First-principles data

[TM] HfNb2N (hafnium niobium nitride) in P4/nmm, No. 129 (remark: doubtful: the average over energy may be far from the value at the Fermi level itself, and can even change the other way): electronic density of states near the Fermi level (within about 0.2 eV) = 0.831 states/eV per atom
[HSE06] NbPtCu4 in F-43m, +0.8% biaxial strain in the (110) plane: electronic density of states near the Fermi level (within about 0.2 eV) = 0.427 states/eV per atom, E_strain = 1.651 meV per atom, mean biaxial stress (tension positive) = 2.522 GPa
[r2SCAN] Ti-Mo compound TiMo7 in P4/mmm, No. 123, biaxially strained by -1% in the (001) plane: electronic density of states near the Fermi level (within about 0.2 eV) = 0.480 states/eV per atom, E_strain = 4.832 meV per atom, mean biaxial stress (tension positive) = -5.145 GPa
[SCAN] Ti-Ir-Rh-In compound TiIrRhIn in I-4m2, No. 119: electronic density of states near the Fermi level (within about 0.2 eV) = 0.277 states/eV per atom, average electron speed at the Fermi level = 6.693 10⁵ m/s
[HSE06] Cr3N2 (chromium nitride) in R-3m, No. 166, -2.4% [1-100] uniaxial strain: electronic density of states near the Fermi level (within about 0.2 eV) = 0.433 states/eV per atom, E_strain = 8.534 meV per atom, uniaxial stress (tension positive) = -13.81 GPa
[r2SCAN+SOC] TiCu2Ga in P63/mmc: electronic density of states near the Fermi level (within about 0.2 eV) = 0.454 states/eV per atom
[rev-vdW-DF2] Ta7Mo in Cmmm, -2.4% biaxial strain in the (010) plane, other dimensions held: electronic density of states near the Fermi level (within about 0.2 eV) = 1.118 states/eV per atom
[r2SCAN-L] Ba-Pt-Al compound BaPtAl2 in R-3m, No. 166: electronic density of states near the Fermi level (within about 0.2 eV) = 0.765 states/eV per atom, average electron speed at the Fermi level = 4.311 10⁵ m/s
[TM] Fe-Ag-Cu compound FeAg2Cu in P4/mmm, No. 123: electronic density of states near the Fermi level (within about 0.2 eV) = 0.606 states/eV per atom, average electron speed at the Fermi level = 5.051 10⁵ m/s, spin polarization P close to the Fermi level = -50.72 %, maximum local spin moment = 2.882 μ_B
[HSE06] Rh-Cu compound RhCu in I41/amd, No. 141: electronic density of states near the Fermi level (within about 0.2 eV) = 0.551 states/eV per atom, average electron speed at the Fermi level = 3.336 10⁵ m/s
[r2SCAN] Al4 B1 N1 Sb4 in R3m, No. 160: electronic density of states near the Fermi level (within about 0.2 eV) = 0.106 states/eV per atom
[r2SCAN] Au-Cu-In compound AuCu2In in P4/mmm, No. 123: electronic density of states near the Fermi level (within about 0.2 eV) = 0.263 states/eV per atom, average electron speed at the Fermi level = 12.01 10⁵ m/s